1. ionizing electron–molecule collision e + Co(CO) → CO + Co⁺ + 2e in the gas phase: B2GP-PLYP-D3(BJ)//ωB97X-D3(BJ) (remark: not checked against measurements) thermochemical onset at 0 K 8.42 eV
2. wurtzite AlN with Be on 8.33% of the cation sites and O on 8.33% of the anion sites, σ = 0, Al44Be4N44O4 SQS (one configuration), lowest path found for P reversal of 48 f.u., no constraint on the path: DFT-PBEsol (remark: not checked against measurements) ferroelectric switching barrier 80.3 meV per formula unit
3. B2 PdIn: LAK (remark: not checked against measurements) G/A (ballistic) across (001) 0.823 ×10¹⁵ S/m², G/A (ballistic) across (110) 0.810 ×10¹⁵ S/m², G/A (ballistic) across (111) 0.843 ×10¹⁵ S/m², orientation-averaged ballistic conductance per unit area 0.823 ×10¹⁵ S/m²
4. α-cristobalite SiO2(101) with 4.9 single Si-OH groups per nm², reaction O-HfCl3* + H2Se → O-HfCl2(SeH)* + HCl (co-reactant's ligand exchange; following O-H* + HfCl4 → O-HfCl3* + HCl; the grafted Hf is bonded to one O and one OH of the surface), lateral cell area of 1.63 nm²: ωB97M-V//r2SCAN+rVV10 (remark: r2SCAN+rVV10 missed its lab check on barriers; a lower path may exist) activation barrier relative to the adsorbed state 1.09 eV, E_TS − E(separated reactants) 0.60 eV, reverse activation energy from the adsorbed products 0.25 eV, energetic span δE, max(E_j − E_i) with state j after state i, desorption included 1.11 eV